Calculated properties

We ran r²SCAN on K2Na3La3O7 (No. 156) and found that its net moment is 0.00 μB/atom. We ran r²SCAN on CaRh2Ge2 (No. 139) and found that its net moment is 0.00 μB/atom. When BaGaSiH (No. 156) is calculated with r2SCAN+rVV10, the net moment is 0.00 μB/atom. When Hg2Mo2O7 (No. 13) is calculated with r²SCAN, the net moment is 0.00 μB/atom. We ran r²SCAN on V2Si2O9 (No. 164) and found that its net moment is 0.00 μB/atom. We ran r²SCAN on LaEu2O4Br (R-3m) and found that its net moment is 1.50 μB/atom. When defect chalcopyrite MgGa2Se4 is calculated with HSE06+D3, the net moment is 0.00 μB/atom. We ran r²SCAN on ErNiBi2 (No. 129) (remark: 4f moments left out) and found that its net moment is 0.00 μB/atom. We ran r²SCAN on La2Rh2Ga (No. 71) and found that its net moment is 0.00 μB/atom. We ran r2SCAN+rVV10 on Hf2Se (No. 12) and found that its net moment is 0.00 μB/atom. We ran r²SCAN on CaAuCl (No. 166) and found that its net moment is 0.00 μB/atom. When LaIrInGe2 (No. 129) is calculated with r²SCAN, the net moment is 0.00 μB/atom.